First-principles data

When a surface Ir atom (bonded to H and 9 Ir; 1.2 Å below the adsorbate-free surface's top heavy atom) beside intact adsorbed SiMe4 on p(2×2)-O/Ir(111) (0.25 ML, fcc hollow) (adsorption density 0.98 nm⁻²) is calculated with RPBE ΔSCF on r²SCAN+rVV10 geometries (remark: its lab check passed, but had no case like this), the binding energy of the Ir 4f7/2 photoemission line (zero at the Fermi level, calibrated using one measured line) is 60.32 eV and the Ir 4f7/2 BE shift from the substrate signal is -0.49 eV.